crystal, symmetry, method, result
Mg3CdZn2S6, "P3m1, No. 156", PBEsol, single-crystal elastic constant C13 44.54 GPa; single-crystal elastic constant C33 107.3 GPa; single-crystal elastic constant C44 17.90 GPa; Poisson's ratio (Hill) 0.350; longitudinal sound velocity vl (polycrystalline) 5.323 km/s; transverse sound velocity vt of the polycrystalline aggregate 2.557 km/s
Y4InGa3Se2, "Pm, No. 6", HSE06, volume per atom 23 Å³ per atom